Compound; Space group; Method; Density of states at the Fermi energy [per eV per atom]
Pt4PdV5; P4/mmm; r²SCAN; 0.74
Zn2MgBa3; P4/mmm; r²SCAN; 0.75
Co3Sc2Si5; C2/c; r²SCAN; 0.28
ThMn2Si2; I4/mmm; r²SCAN; 0.36
PtNb5; Cmmm; r²SCAN; 0.76
Cu2PdNi; P4/mmm; r²SCAN; 0.63
Ru2SrP2; I4/mmm; r²SCAN; 0.31
Mn2TlK3Cl9; P-3m1; r2SCAN+U+rVV10; 0.076
Rh4Ba3Ge4; I-43m; r²SCAN; 0.47
AlMg2Y; F-43m; r²SCAN; 0.25
VNi6Ir; Amm2; r²SCAN; 0.94
ZrMn6Fe6; Cm; r²SCAN; 0.52
Ir4Ho5Si10; P4/mbm; r²SCAN; 0.35
AlZnV2; P4/mmm; r²SCAN; 0.31
Ga2InPd9; P4/mmm; r²SCAN; 0.78
Bi6PtBa2; P-3m1; r2SCAN+rVV10; 0.69